With r²SCAN, we obtain for B trapped at a vacancy of N in TiAlN2 [I41/amd] (remark: not checked against measurements) a log₁₀ c_v for 50% B trapping at 100 °C (c_v in vacancies per host atom) of -83.6, a log₁₀ c_v for 50% B trapping at 400 °C (c_v in vacancies per host atom) of -46.2 and a log₁₀ c_v for 50% B trapping at 800 °C (c_v in vacancies per host atom) of -28.9.
With r2SCAN+rVV10 on rescaled r2SCAN geometries, we obtain for B trapped at a vacancy of Ni in Ni2Si [Pnma] (the lowest of the inequivalent Ni sites) (remark: not checked against measurements; includes the vacancy's move to another kind of site) a log₁₀ c_v for 50% B trapping at 100 °C (c_v in vacancies per host atom) of -12.0, a log₁₀ c_v for 50% B trapping at 400 °C (c_v in vacancies per host atom) of -6.9 and a log₁₀ c_v for 50% B trapping at 800 °C (c_v in vacancies per host atom) of -4.5.